* Al$_{2}$GaAs$_{3}$ [#63], at 8 GPa: GGA-PBE D(E) averaged from about 0.4 eV below to about 0.4 eV above E$_{F}$ 0.389 states/eV per atom
* NbWAl10 [P312], +0.75% biaxial strain in the (0001) plane: LDA (remark: doubtful) D(E) averaged from about 0.4 eV below to about 0.4 eV above E$_{F}$ 0.309 states/eV per atom